According to DFT-r2SCAN, ScTaPt6 in P4/mmm has a shear modulus of 118 GPa, an elastic modulus of 306 GPa, a Poisson's coefficient ν of 0.29, a density of 18.5 g/cm³, a bulk modulus −V(∂P/∂V) of 247 GPa and a universal anisotropic index of 0.18. At the DFT-r2SCAN level, TiV2B4 in Immm shows a shear modulus of 252 GPa, an elastic modulus of 580 GPa, a Poisson's coefficient ν of 0.15, a density of 5.22 g/cm³, a bulk modulus −V(∂P/∂V) of 276 GPa and a universal anisotropic index of 0.12. At the DFT-r2SCAN level, LaAuGa2Al4 in P4/mmm shows a shear modulus of 53.3 GPa, an elastic modulus of 134 GPa, a Poisson's coefficient ν of 0.25, a density of 6.24 g/cm³, a bulk modulus −V(∂P/∂V) of 90.8 GPa and a universal anisotropic index of 0.19. At the DFT-r2SCAN level, PdGe2 in Fm-3m shows a shear modulus of 8.9 GPa, an elastic modulus of 26.0 GPa, a Poisson's coefficient ν of 0.46, a density of 7.69 g/cm³, a bulk modulus −V(∂P/∂V) of 111 GPa and a universal anisotropic index of 0.25. At the r2SCAN+rVV10 level, KGd2CuSe4 in Cmcm shows a shear modulus of 27.8 GPa, an elastic modulus of 70.3 GPa, a Poisson's coefficient ν of 0.27, a density of 5.92 g/cm³, a bulk modulus −V(∂P/∂V) of 49.8 GPa and a universal anisotropic index of 0.48. At the DFT-r2SCAN level, Nb4SnC2Sb in P-6m2 shows a shear modulus of 83.0 GPa, an elastic modulus of 215 GPa, a Poisson's coefficient ν of 0.29, a density of 8.29 g/cm³, a bulk modulus −V(∂P/∂V) of 171 GPa and a universal anisotropic index of 0.21. At the DFT-r2SCAN level, Tm4(Te4O10)(SO4)4 in P-1 shows a shear modulus of 26.3 GPa, an elastic modulus of 60.4 GPa, a Poisson's coefficient ν of 0.15, a density of 5.16 g/cm³, a bulk modulus −V(∂P/∂V) of 25.1 GPa and a universal anisotropic index of 1.7. At the DFT-r2SCAN level, Hf2TaSi2 in P4/mbm shows a shear modulus of 122 GPa, an elastic modulus of 298 GPa, a Poisson's coefficient ν of 0.22, a density of 11.5 g/cm³, a bulk modulus −V(∂P/∂V) of 174 GPa and a universal anisotropic index of 0.22. At the DFT-r2SCAN level, Au7Ga in Fm-3m shows a shear modulus of 13.3 GPa, an elastic modulus of 38.8 GPa, a Poisson's coefficient ν of 0.46, a density of 17.3 g/cm³, a bulk modulus −V(∂P/∂V) of 146 GPa and a universal anisotropic index of 0.63. According to DFT-r2SCAN, Sc3Pt2Ga3 in P-62m has a shear modulus of 42.6 GPa, an elastic modulus of 113 GPa, a Poisson's coefficient ν of 0.33, a density of 8.38 g/cm³, a bulk modulus −V(∂P/∂V) of 108 GPa and a universal anisotropic index of 0.95. According to DFT-r2SCAN, Ni7ZnP2 in I4/mmm has a shear modulus of 82.8 GPa, an elastic modulus of 218 GPa, a Poisson's coefficient ν of 0.32, a density of 7.85 g/cm³, a bulk modulus −V(∂P/∂V) of 199 GPa and a universal anisotropic index of 0.13. According to DFT-r2SCAN, Y2ZnSi3 in Imm2 has a shear modulus of 64.8 GPa, an elastic modulus of 159 GPa, a Poisson's coefficient ν of 0.22, a density of 4.74 g/cm³, a bulk modulus −V(∂P/∂V) of 92.8 GPa and a universal anisotropic index of 0.27. At the DFT-r2SCAN level, LaMg2SnSi in I4mm shows a shear modulus of 31.7 GPa, an elastic modulus of 81.0 GPa, a Poisson's coefficient ν of 0.28, a density of 4.60 g/cm³, a bulk modulus −V(∂P/∂V) of 60.3 GPa and a universal anisotropic index of 0.22. According to r2SCAN+rVV10, Ba2AuP in R-3m has a shear modulus of 15.8 GPa, an elastic modulus of 40.4 GPa, a Poisson's coefficient ν of 0.28, a density of 5.82 g/cm³, a bulk modulus −V(∂P/∂V) of 29.9 GPa and a universal anisotropic index of 1.9. At the DFT-r2SCAN level, Cu4Zn3Al2 in P-3m1 shows a shear modulus of 49.8 GPa, an elastic modulus of 133 GPa, a Poisson's coefficient ν of 0.33, a density of 7.28 g/cm³, a bulk modulus −V(∂P/∂V) of 132 GPa and a universal anisotropic index of 8.5. At the DFT-r2SCAN level, SrTb2O4 in Pnma shows a shear modulus of 66.5 GPa, an elastic modulus of 168 GPa, a Poisson's coefficient ν of 0.26, a density of 7.53 g/cm³, a bulk modulus −V(∂P/∂V) of 112 GPa and a universal anisotropic index of 0.25.